Calculated properties

## Ba4Ta2O9 in P63/m, Re substituting for Ta, 1 in 4
DFT-HSE06 results
remark: doubtful: it includes the strain energy of another functional's geometry
substitution energy: 6.22 eV

## Mo₃Ta₂W₃ in Pmm2, orthorhombic, Nb dopant on a Mo site (Nb_Mo) (next to 4 Mo, 2 Ta and 2 W), substitution level 1/12
vdW-DF3-opt1 results
remark: doubtful: it includes the strain energy of another functional's geometry
substitution energy: -0.09 eV

## Na2TlInS4 in P2/m, Se substituting for S (next to 2 In, 3 Na and 1 Tl), 1 in 16
DFT-PBEsol results
substitution energy: 0.23 eV

## Mg₂Pb₄S₃Se₃ in P1, triclinic, Sb dopant on a S site (Sb_S) (site 2 of 3), substitution level 1/6
DFT-HSE06 results
remark: doubtful: it includes the strain energy of another functional's geometry
substitution energy: 2.22 eV

## MoN₂Ti₂Zr in P2/m, monoclinic, B dopant on a N site (B_N) (next to 4 Ti and 2 Zr), substitution level 1/8
DFT-HSE06 results
substitution energy: 3.45 eV

## CdO₅Zn₄ in I4̄m2, tetragonal, Cu dopant on a Cd site (Cu_Cd), substitution level 1/5
r2SCAN+rVV10 results
remark: doubtful: the run may have ended in a false, metastable or unconverged electronic or spin state
substitution energy: 1.60 eV

## GeNb₂Ni₂Si in P4mm, tetragonal, Mo dopant on a Nb site (Mo_Nb) (next to 4 Ge, 4 Nb, 4 Ni and 1 Si), substitution level 1/8
DFT-HSE06 results
substitution energy: 0.84 eV

## Sc₅Se₄ in I4/m, tetragonal, Te dopant on a Se site (Te_Se), substitution level 1/12
r2SCAN+SOC results
remark: doubtful: it includes the strain energy of another functional's geometry
substitution energy: 0.96 eV